Q: What does DFT (PBEsol) give for the (010) surface of Ag2GeS3 (P21/c) (9.7 Å film)?
A: The surface energy γ is 0.22 J/m2.

Task: estimate the DFT (PBEsol) result for tetragonal TiPtAuCu (I-4m2, No. 119).
Answer: softest optical mode frequency at q = 0 (negative if unstable) 92.56 cm-1

Task: estimate the r2SCAN meta-GGA result for a (10-10)-oriented trigonal Sr$_2$CaO$_3$ surface (P-3m1, No. 164) (6.1 Å film).
Answer: surface energy γ 1.61 J/m2

Q: What does r2SCAN meta-GGA give for a neutral Mo vacancy in TaMoC2 (P-3m1) (36-atom cell, from the pure elements)?
A: The ΔE$_f$ is 4.67 eV.

Task: estimate the HSE06 hybrid DFT result for tetragonal La$_4$RhPd (P4/mcc, No. 124).
Answer: N(E) within ~0.4 eV of E$_F$ 0.925 states/eV per atom

Task: estimate the vdW-DF2 result for Ir4Co5 (I4/mmm).
Answer: net magnetization 0.27 Bohr magnetons per atom

Q: What does rVV10 give for a 2D slab of monoclinic ScSb$_5$Se$_6$Te$_3$ (Cm, No. 8) (1 layer)?
A: The ΔE$_f$ is -0.36 eV atom⁻¹.

Task: estimate the DFT-LDA result for a sheet of AgPbI3 (Cmc21) (1 layer).
Answer: directional harmonic mean hole mass ⟨1/m$_h$*⟩⁻¹ 1.436 mₑ

Q: What does DFT-LDA give for Ag2Cu5 (I4/mmm)?
A: The N(E) within ~0.2 eV of E$_F$ is 0.289 states/eV per atom.

Task: estimate the DFT (PBEsol) result for a neutral Co-on-Pt antisite in VCo2Pt (R-3m) (36-atom cell) (remark: doubtful).
Answer: N(E) within ~0.4 eV of E$_F$ 0.774 states/eV per atom, spin polarization near the Fermi level -27.61 %, total magnetization of the cell 9.17 μ_B and largest on-site spin moment 0.824 μ_B

Q: What does optB88-vdW give for substitutional palladium on the platinum site in tetragonal BaPtGe$_3$ (I4mm, No. 107) (1 in 5) (remark: doubtful: it includes the strain energy of another functional's geometry)?
A: The substitution energy is 0.35 eV.

Task: estimate the LDA+U+SOC result for the (100) surface of GdCuOSe (P4/nmm) (3.9 Å film).
Answer: EA 3.49 eV

Q: What does r2SCAN+D3(BJ) give for N substituting for O (site 2 of 4) in Na2BSO4F3 (P-1) (4.17% N)?
A: The total magnetization of the cell is 1 μ_B and the largest on-site spin moment is 0.523 μ_B.

Q: What does r2SCAN meta-GGA give for monoclinic Ag$_2$HgSnS$_3$Te (Cm, No. 8)?
A: The V/N is 26.6 Å3/atom.

Q: What does MACE-MPA-0 (machine-learned potential) give for a (110)-oriented tetragonal HfTiCu surface (P4/nmm, No. 129) (8.6 Å film)?
A: The surface energy γ is 1.67 J/m2.

Task: estimate the MACE-MPA-0 (machine-learned potential) result for the (100) surface of BaPdGe3 (I4mm) (4.5 Å film).
Answer: surface energy γ 0.59 J/m2